DFT results

K4Pb2P2BrCl in Immm by PBE+D3 (remark: doubtful: the k-mesh, or the interpolation on it, may be too coarse) => V/N 35 Å³ per atom